formula; space group; method; result
rhombohedral Bi₂ScInO₆ (bismuth scandium indium oxide); R3; DFT-r2SCAN; "largest coupling of a longitudinal thickness vibration 39.5 %; largest longitudinal piezoelectric strain coefficient 88.8 pC/N; largest longitudinal piezoelectric stress coefficient 4.61 C/m²; largest transverse coefficient e31,f of a clamped film 5.26 C/m²; largest longitudinal piezoelectric voltage coefficient 124.7 mV m/N; largest harvesting figure e31,f²/ε 47.5 GPa"
tetragonal Cs₂NaSbSe₄; I4̄2m; r²SCAN+rVV10; "largest coupling of a longitudinal thickness vibration 7.7 %; largest longitudinal piezoelectric stress coefficient 0.35 C/m²; largest transverse coefficient e31,f of a clamped film 0.49 C/m²; largest harvesting figure e31,f²/ε 3.6 GPa; hydrostatic piezoelectric coefficient 0.0 pC/N; largest coupling of a shear thickness vibration 25.3 %"
orthorhombic Rb₂Be₂Si₂O₇; Pnn2; DFT-r2SCAN; "largest coupling of a longitudinal thickness vibration 0.0 %; largest longitudinal piezoelectric stress coefficient 0.05 C/m²; largest transverse coefficient e31,f of a clamped film 0.05 C/m²; largest harvesting figure e31,f²/ε 0.0 GPa; hydrostatic piezoelectric coefficient 1.0 pC/N; least principal strain coefficient in a field along the polar axis 0.0 pC/N"
HoGaO3; P63cm; DFT-r2SCAN; "largest coupling of a longitudinal thickness vibration 0.0 %; largest longitudinal piezoelectric strain coefficient 0.3 pC/N; largest longitudinal piezoelectric stress coefficient 0.08 C/m²; largest transverse coefficient e31,f of a clamped film 0.07 C/m²; largest longitudinal piezoelectric voltage coefficient 3.4 mV m/N; largest harvesting figure e31,f²/ε 0.0 GPa"
beta-Hg(IO₃)₂; -; DFT-r2SCAN; "largest coupling of a longitudinal thickness vibration 27.2 %; largest longitudinal piezoelectric strain coefficient 93.2 pC/N; largest longitudinal piezoelectric stress coefficient 1.10 C/m²; largest transverse coefficient e31,f of a clamped film 0.72 C/m²; largest longitudinal piezoelectric voltage coefficient 669.5 mV m/N; largest harvesting figure e31,f²/ε 4.2 GPa"
RbI2O5F; Pc; r²SCAN+rVV10; "largest coupling of a longitudinal thickness vibration 31.9 %; largest longitudinal piezoelectric strain coefficient 42.6 pC/N; largest longitudinal piezoelectric stress coefficient 1.57 C/m²; largest transverse coefficient e31,f of a clamped film 0.55 C/m²; largest longitudinal piezoelectric voltage coefficient 408.5 mV m/N; largest harvesting figure e31,f²/ε 2.6 GPa"
monoclinic Sr₂SiS₄; P2₁; DFT-r2SCAN; "largest coupling of a longitudinal thickness vibration 24.6 %; largest longitudinal piezoelectric strain coefficient 45.8 pC/N; largest longitudinal piezoelectric stress coefficient 1.73 C/m²; largest transverse coefficient e31,f of a clamped film 0.87 C/m²; largest longitudinal piezoelectric voltage coefficient 165.8 mV m/N; largest harvesting figure e31,f²/ε 4.0 GPa"
huntite-type HoGa₃(BO₃)₄; -; DFT-r2SCAN; "largest coupling of a longitudinal thickness vibration 2.2 %; largest longitudinal piezoelectric strain coefficient 7.0 pC/N; largest longitudinal piezoelectric stress coefficient 0.90 C/m²; largest transverse coefficient e31,f of a clamped film 1.51 C/m²; largest longitudinal piezoelectric voltage coefficient 62.7 mV m/N; largest harvesting figure e31,f²/ε 23.5 GPa"
orthorhombic Li₂TeO₃; Cmc2₁; r²SCAN+rVV10; "largest coupling of a longitudinal thickness vibration 45.7 %; largest longitudinal piezoelectric strain coefficient 66.0 pC/N; largest longitudinal piezoelectric stress coefficient 1.51 C/m²; largest transverse coefficient e31,f of a clamped film 1.38 C/m²; largest longitudinal piezoelectric voltage coefficient 389.9 mV m/N; largest harvesting figure e31,f²/ε 16.5 GPa"
tetragonal KAlSiO₄; I4̄; DFT-r2SCAN; "largest coupling of a longitudinal thickness vibration 8.0 %; largest longitudinal piezoelectric stress coefficient 0.58 C/m²; hydrostatic piezoelectric coefficient 0.0 pC/N"
monoclinic Rb₄Ta₃SbO₁₂; Pm; DFT-r2SCAN; "largest coupling of a longitudinal thickness vibration 30.8 %; largest longitudinal piezoelectric strain coefficient 42.8 pC/N; largest longitudinal piezoelectric stress coefficient 8.79 C/m²; largest transverse coefficient e31,f of a clamped film 6.38 C/m²; largest longitudinal piezoelectric voltage coefficient 49.4 mV m/N; largest harvesting figure e31,f²/ε 46.2 GPa"
triclinic Li₃BiBrCl₅; P1; DFT-r2SCAN; "largest coupling of a longitudinal thickness vibration 11.9 %; largest longitudinal piezoelectric strain coefficient 34.3 pC/N; largest longitudinal piezoelectric stress coefficient 0.78 C/m²; largest longitudinal piezoelectric voltage coefficient 219.1 mV m/N; hydrostatic piezoelectric coefficient 20.9 pC/N; largest piezoelectric shear coefficient 47.2 pC/N"